Computed values

## tetragonal Cu3Al3N2F6 (space group P-4m2), 8 GPa
PET-OMAD-S (machine-learned potential) results
average volume per atom: 9.7 Å3/atom